When Nb-doped MgZnO2 (Pmc2₁), 12.5% Nb_Zn, 2.6×10²¹ cm⁻³ (ordered alloy, periodic array of neutral dopants, at the undoped r2SCAN lattice, site symmetry m, no spin-orbit coupling) is calculated with TASK on r2SCAN geometries (remark: not checked against measurements; the host is distorted throughout the cell; another form is close in energy, and other methods may prefer it), the ⟨E⟩ − E_VBM of the lowest majority-spin Nb d conduction-band level is 4.77 eV, the E_min(Nb d, majority spin, CB) − E_VBM is 4.63 eV, the top of the lowest majority-spin Nb d level in the conduction band above the valence band edge is 4.83 eV, the electron filling of the lowest-lying majority-spin niobium d level within the conduction band is 0.0 % and the Nb character of the lowest majority spin Nb d-derived conduction-band level is 76 %.